Calculated properties

crystal  system  functional  remark  result
dissociation of an isolated HfF4(AsH3) molecule into HfF3(AsH3) and F⁻ upon capture of a free electron  -  CCSD(T)//ωB97X-D3(BJ)  not checked against measurements  thermochemical threshold energy at 0 K 3.70 eV
polar Pca2₁ phase of ZrO2 with 6.25 cat.% Al and H on 3.12% of anion sites  0 GPa, Zr30Al2O62H2 quasirandom supercell, single configuration, single domain, 1-axis on the long axis, 3-axis on the polarization vector as defined from cubic fluorite  GGA-PBEsol  not checked against measurements  elastic constant C11 337 GPa; elastic constant C22 357 GPa; elastic constant C33 342 GPa; elastic constant C23 120 GPa; elastic constant C13 106 GPa; elastic constant C12 135 GPa
reaction Ni(dmap)2* → Ni(CH3N(CH3)CH2C(CH3)O)(dmap)* + H* on Al-terminated NiAl(100)  dmap: 1-dimethylamino-2-propoxide  rev-vdW-DF2  this method puts whole depositions too far uphill; a bond is so stretched that an adsorbate may be little more than its pieces; close to its periodic image, so may depend on the cell's size  reaction energy (each species adsorbed separately) 0.04 eV
Mo thermal ALD process Mo(C6H6)2/O2/H2 on Mo(111)  doses: 10 Pa for 2 s then 100 Pa for 10 s then 100 Pa for 10 s, with 5 s purges  a mean-field microkinetic model on optB88-vdW//rev-vdW-DF2 (worse than guessing on published processes)  this model missed its lab check; the model has no sink for the precursor's carbon, so any that stays limits growth; saturation is unsure, as dense layers rebuild the surface; no growth of Mo, with solid MoO2 favoured; that may be false, as this functional puts deposition too far uphill; the lack of growth may be false, as a ligand can't leave in the model  net Mo growth per cycle (100 °C) 0.00 atoms/nm²; net Mo growth per cycle (200 °C) 0.00 atoms/nm²
cluster of 2 rhenium atoms on a bare (10-10)-oriented wurtzite ZnO substrate  lowest-energy isomer identified, without surface reaction  r²SCAN+rVV10  this method missed its lab check; rests on an intact structure that is metastable against reacting with the surface  binding energy per atom against isolated adatoms (positive if bound) 1.75 eV; energy to detach one atom as an isolated adatom 3.51 eV; energy per atom relative to the bulk metal 4.05 eV; binding energy per atom against free atoms (positive if bound) 3.91 eV
OH-terminated amorphous SiO2 (4.1 OH nm⁻²)  surface O atom (bonded to Si, and to Si of the adsorbate; 0.3 Å below the adsorbate-free surface's top heavy atom; one of 2 alike) beside the adsorbed product of the step O-H* + O-SiI3* → (O)2SiI2* + HI (earlier: SiI4 binds at O-H and loses I as HI), at a coverage of 0.69/nm²  r²SCAN on r²SCAN+rVV10 geometries  one small patch, and a learned potential made the glass; the surface is metastable, as it has a lower form; the product may have lower forms  Bader charge of O (ground state) -1.61 e; Bader charge of O (with the core hole, counting its charge) -0.92 e; range of the initial-state O 1s shifts over the like atoms (highest less lowest) 0.25 eV
aqueous PAA/HF oxidation of the edge SiH2-Si bond on an H-terminated Si10 cage representing Si(100)  multi-step oxidation pathway, 3 extra explicit waters, 1 mol L⁻¹ pre-associated etchant  LC-ωPBE-D3(BJ)/SMD//B3LYP-D4  this method missed its lab check; the change with temperature is unreliable  log10 of the Eyring rate per bond in s⁻¹ (80 °C, 1 mol/L of preassociated etchant) -9.7
amorphous 1:3:6 indium-gallium-zinc oxide  O atom (bonded to 4 Zn; 3.57 Å from the defect) at an O vacancy holding two H (charge 0; as two H on metals; the missing O was bonded to 3 In and 1 Zn; nearest metals Zn at 2.3 Å, In at 2.3 Å, In at 2.4 Å, In at 2.5 Å and In at 3.0 Å)  HSE06 on r²SCAN geometries  such values missed their lab check; a learned potential made the glass; the sign means little, as η is near 1  quadrupole coupling C_Q of ¹⁷O 2.22 MHz
amorphous In-Ga oxide (In:Ga = 1:2)  Ga atom (bonded to 4 O at 1.81 to 1.89 Å), defect-free, quenched sample 7  r²SCAN  such values missed their lab check; a learned potential made the glass  quadrupole coupling C_Q of ⁷¹Ga 20.4 MHz; field-gradient asymmetry η 0.86
aniline adsorbed on AlN(10-10), with one NH2 on each top Al and one H on each top N  undissociated, 1.08 molecules/nm²  r²SCAN+rVV10  -  shortest hydrogen bond (N-H···N, from the adsorbate's H to the acceptor) 2.04 Å; largest change in N-H bond length on adsorption 0.015 Å
clean Ir(111)  C atom (in C7H9Ru; bonded to H, 2 C and Ru; one of 4 alike) of the adsorbed product of the step Ru(EtCp)2 → Ru(EtCp)* + EtCp*, at a coverage of 0.98/nm²  RPBE ΔSCF on r²SCAN+rVV10 geometries  not checked against measurements; the product may have lower forms  core-level C 1s binding-energy shift (relative to C bonded to H, 2 C and Ru in gaseous Ru(EtCp)2, the lower in binding energy of 2 such, after adding the adsorbate-free surface's work function) 0.05 eV
amorphous La2Hf2O7  one H2O molecule  PBE0-D3(BJ) on r²SCAN+rVV10 geometries  not checked against measurements; a learned potential made the glass; for the intact gas, which may also react with the glass; in some cells a lower site may be missing, or the energy may include a settling of the glass  solution energy at the lowest site (from the free gas, negative if bound, median over 2 cells) -0.70 eV
gaseous [InH3]2  name: indium trihydride dimer  binary-encounter-Bethe (BEB) theory on G0W0 levels//ωB97X-D3(BJ)  not checked against measurements  electron-impact ionization rate coefficient (Maxwellian electrons, kT = 2 eV) 3e-16 m³/s; electron-impact ionization rate coefficient (Maxwellian electrons, kT = 3 eV) 2.6e-15 m³/s; electron-impact ionization rate coefficient (Maxwellian electrons, kT = 5 eV) 1.7e-14 m³/s; electron-impact ionization rate coefficient (Maxwellian electrons, kT = 10 eV) 8.2e-14 m³/s
Si–Si oxidation by HO2⁻(aq) in silicon modeled as the Si(OH)3-SiH(SiH3)2 cluster  3 additional explicit water molecules, 1 M etchant, stepwise oxidation  ωB97M-V/SMD//B3LYP-D4  this method missed its lab check  electronic energy of the reactant complex relative to the separated reactants -84.3 kJ/mol; electronic energy of the first transition state relative to the separated reactants (Si-O forms) -55.2 kJ/mol; electronic energy of the intermediate relative to the separated reactants (adduct) -78.6 kJ/mol; electronic energy of the second transition state relative to the separated reactants (Si-O forms, Si-Si breaks, O-O breaks and H transfer) -53.5 kJ/mol; electronic energy of the product complex relative to the separated reactants -610.9 kJ/mol
SiO2-capped Si0.75Ge0.25(001) pseudomorphically strained to silicon  Si atom (bonded to 3 Si at 2.38 to 2.41 Å; 0.0 Å from the defect's centre; 0.5 Å into the Si0.75Ge0.25 from the interface) at a Si dangling bond (backed by three Si) (charge -1; 0.5 Å into the Si0.75Ge0.25 from the interface) in a stack  r²SCAN ΔSCF on HSE06 geometries  atoms' shifts narrowly missed their lab check; one small model of the interface; the alloy is an ordered stand-in; the frozen core made Si's shifts 12% too large in test molecules  core-level Si 2p binding-energy shift (relative to the same atom without the defect) -1.51 eV
the first intermediate in the aqueous cleavage of the Si-N bond of Si(NHSiH3)2(NH2)-NH2 (a cluster model of silicon nitride) by water (helped by NH3)  3 further explicit waters, etchant at 1 mol/L, associative path; at this point: adduct  B3LYP-D4/C-PCM  -  Si-N distance (bond to the leaving group) 1.861 Å; Si-O distance (new bond) 1.851 Å; angle between the new bond and the bond to the leaving group 174 degrees